Calculated properties

crystal	symmetry	case	method	remark	surface energy [J/m²]
ZnHg₂S₃	Cmc2₁, orthorhombic	(310) slab	DFT (r2SCAN)	-	0.3
CsScO2	Fd-3m	(331) surface	DFT (r2SCAN)	perhaps lowered by a distortion	0.8
TaFeSi2	Immm	(101) surface	DFT (r2SCAN)	-	2.3
Bi₈Ga₁₅CuP₈	C2, monoclinic	(021) slab	r2SCAN+rVV10	-	0.8
L12 Pt₃Mg	-	(211) slab	DFT (PBEsol)	-	2.0
Al₂ZnZr	P4/mmm, tetragonal	(212) slab	DFT (r2SCAN)	-	1.8
PtICl	P1̄, triclinic	(111̄) slab	r2SCAN+rVV10	-	0.2
Bi2NiO6	P42/mnm	(103) surface	r2SCAN+U+rVV10	-	1.3
Ag2SiP2	I-42d	(001) surface	DFT (r2SCAN)	perhaps lowered by a distortion	0.3
Cd2Nb2O7	Fd-3m	(111) surface	r2SCAN+rVV10	may be polar	1.9
Al₈Mn₄Sc	I4/mmm, tetragonal	(001) slab	DFT (r2SCAN)	-	1.7
Bi31CrO32Se16	Cmm2	(112) surface	DFT (r2SCAN)	-	0.5
SnMg₂GeP₄	I4̄, tetragonal	(100) slab	DFT (r2SCAN)	-	0.9
Ga₃Fe₃Si₂	P1̄, triclinic	(101̄) slab	DFT (r2SCAN)	-	1.2
Pd₂Se	Pnma, orthorhombic	(111) slab	r2SCAN+rVV10	-	0.8
Ni₂MgP	Pnma, orthorhombic	(100) slab, no spin	DFT (r2SCAN)	-	1.5
Ga₂MgGeN₄	I4̄2m, tetragonal	(102) slab	DFT (r2SCAN)	-	2.0
CsCaBr3	Pnma	(210) surface	r2SCAN+rVV10	-	0.3
Bi₄Te₅S	R3̄m, rhombohedral	(101̄7) slab	r2SCAN+rVV10	-	0.5
lutetium tritelluride	Cmcm, orthorhombic	(010) slab	r2SCAN+rVV10	-	0.2
CuSr₂F₆	Cmce, orthorhombic	(311) slab	r2SCAN+U+rVV10	-	0.6
Mo₄Lu₂O₁₅	P2₁/c, monoclinic	(100) slab	DFT (r2SCAN)	-	0.4
Rb2Pb2Te3	C2/c	(100) surface	r2SCAN+rVV10	-	0.3
BeHg₇Tl₂₄Br₄₀	I4̄m2, tetragonal	(112) slab	DFT (r2SCAN)	-	0.1